monoclinic HfO2 (space group P21/c), aluminum substituting for hafnium complexed with titanium substituting for hafnium, charge -1, atom: Ti with 7 O at 1.89 to 2.32 Å, part of the defect / r²SCAN / Bader charge of Ti (ground state) 2.31 e
reaction Mo(C6H6)(CO)3* + O* → Mo(CO)3* + cyclo[CH(O)CHCHCHCHCH]* on Mo(110) precovered with 9.1 O per nm², slab area 1.75 × 10⁻¹⁴ cm² per cell / optB88-vdW//rev-vdW-DF2 (remark: the same calculation in rev-vdW-DF2 missed its lab check on clean surfaces' barriers; the path's real top is probably higher; only an estimate, as no saddle converged; the clean surface's cell may differ in width; the clean surface's value is doubtful) / energy of the transition state less that on the clean surface, both relative to the gas 2.39 eV
clean (111) facet of bixbyite-structured In2O3, surface In atom (bonded to 4 O, and to F of the adsorbate; 1.0 Å below the adsorbate-free surface's top heavy atom) beside reacted F2 (split into 2 × F (on In)), surface concentration Γ = 0.56 nm⁻² / HSE06 ΔSCF on r2SCAN+rVV10 geometries (remark: its lab check passed, but had no case like this; its calibration, in a metal, may not carry over; other products may be lower) / core-level In 3d5/2 binding energy (from the vacuum level of the adsorbate-free surface, calibrated to one measured line) 450.32 eV
OH/H-terminated AlN(10-10) (one OH on each surface Al, one H on each surface N), band of the antisymmetric deformation of CH3 bonded to N (12 modes per cell) at the reacting site after the step O-H* + Hf(NMe2)4 → O-Hf(NMe2)3* + HNMe2, computational cell 0.9 nm² in area / r2SCAN+rVV10 (remark: noisy force constants; the product may have lower forms) / harmonic wavenumber (intensity-weighted mean) 1481 cm-1 / harmonic wavenumber with D in place of H 1068 cm-1
amorphous 2:3:1 indium-gallium-zinc oxide, Ga atom (neighbours O at 1.82, 1.83 and 1.86 Å; H at 1.64 Å; nearest metal Ga at 3.01 Å; 1.64 Å from the defect) at an O vacancy holding two H (charge +2; as one H on metal and a hydroxyl; the missing O was bonded to 1 In and 2 Ga; nearest metals Ga at 1.9 Å, In at 1.9 Å, Ga at 3.1 Å, Ga at 3.2 Å and Ga at 3.6 Å) / r²SCAN (remark: not checked against measurements; a learned potential made the glass; includes a lasting rearrangement of the glass; without the cell's charged background, about 0.2 eV higher per unit of positive charge; with the core hole its sign may differ) / initial-state Ga 1s binding-energy shift (relative to its element's mean in the defect-free film) 0.55 eV / initial-state Ga 1s binding-energy shift (relative to the same atom without the defect) 0.46 eV
uncovered (111) face of copper, N atom (bonded to 2 C and Ge, and to Cu of the surface) of intact adsorbed Ge(NMe2)4, surface concentration Γ = 1.14 nm⁻² / RPBE ΔSCF on r2SCAN+rVV10 geometries (remark: not checked against measurements; the hole is probably overscreened in this small cell) / core-level N 1s binding-energy shift (relative to N bonded to 2 C and Ge in gaseous Ge(NMe2)4, after adding the adsorbate-free surface's work function) 0.43 eV
InP, phosphorus monovacancy (V_P), in the q = +1 charge state / HSE06 (partly with r2SCAN force constants) + T-matrix (remark: not checked against measurements; the defect's scattering is probably a little low; a charged defect's resonance can depend on the cell's size; a lower structure may have been missed; this charge state may not be the stable one) / lowest resonant phonon-scattering frequency (sharp or broad, from the scattering phase shifts) 1.1 THz
[Rh(C3H4N2)(OH)(H2O)4]²⁺(aq), octahedral, singlet, ligand bound by 1 ring N, protonated at ring N; ligand, in any protonation state: imidazole / B3LYP-D4/C-PCM with no outer waters / bond length from Rh to the ligand's ring N 1.992 Å / bond length from Rh to hydroxide 1.965 Å / shortest bond length from Rh to water 2.055 Å / longest bond length from Rh to water 2.134 Å
hexagonal NbB2 (space group P6/mmm), migration of the fluorine interstitial / PBEsol on rescaled r2SCAN geometries (remark: not checked against measurements; the real crystal is probably full of vacancies, unlike this ideal one) / migration barrier for diffusion in three dimensions (without zero-point energy) 1.11 eV / migration barrier for diffusion in three dimensions (with zero-point energy from r2SCAN) 1.08 eV
GaN(0001), with NH2 on three in four of the top Ga atoms and NH3 on the rest, after adsorbing 7.6 HCl per nm², removal of one surface atom as GaCl3(g), 1.05 nm² cell / HSE06//r2SCAN+rVV10 (remark: not checked against measurements; a rebuilt layer, which a real surface needn't reach; an upper bound; the polar slab has an unscreened field) / removal energy (at the easiest site found, with any ligands taken from the surface) 2.61 eV
reaction Ru(CH2CHCHCH2)(PhEt)(g) + 4 CH3CH(CH3)OH(g) → Ru(s) + 4 CH3C(CH3)O(g) + 6 C2H4(g), PhEt: ethylbenzene / optB88-vdW//rev-vdW-DF2 (remark: this method missed its lab check, putting depositions too far uphill) / electronic reaction energy 3.63 eV / reaction free energy with each gas at 1 bar (200 °C) -1.32 eV / reaction free energy with each gas at 1 bar (300 °C) -2.22 eV / reaction free energy with each gas at 1 bar (400 °C) -3.12 eV
H2O2 oxidation of the Si-H bond in SiH(NH2)2-H, a cluster model of hydrogen-rich nitride or polysilazane, in water, multistep oxidation in 1 M etchant with 3 extra explicit solvent waters / DLPNO-CCSD(T)/CBS//B3LYP-D4 plus ωB97M-V/SMD solvation (remark: this method missed its lab check) / Gibbs energy barrier at 25 °C (largest rise from the reactants or any minimum reached first) 76.6 kJ/mol / log10 of the Eyring rate per bond in s⁻¹ (25 °C, 1 mol/L of etchant) -0.6